Computed values

compound  symmetry  case  method  remark  surface formation energy [J/m²]
orthorhombic CdPb2As2  Cmc2_1, orthorhombic  (100) slab, 6.7 Å film  PBEsol  doubtful: it includes the strain energy of another functional's geometry  0.6